Computed values

crystal  case  functional  remark  log10 of the ratio of the uptake rate on Mo(110) to that on Si3N4 at 150 °C
bare Mo(110) versus amorphous Si3N4 with 4.3 NH2 and 4.3 NH per nm²  initial uptake of bis(tert-butylimido)bis(dimethylamido)molybdenum after the inhibitor acetic acid (100 Pa; a full layer wherever it stays), gas-phase precursor at a pressure of 10 Pa  transition-state theory on rev-vdW-DF2//r2SCAN+rVV10 (no better than guessing on published processes)  this method missed its lab check on sticking probabilities; first steps on ideal surfaces, not a film's selectivity; one patch of a glass that a learned potential made; the slab has a lower form; this approach missed its lab check on selectivity; uptake on Si3N4 is rough  7.3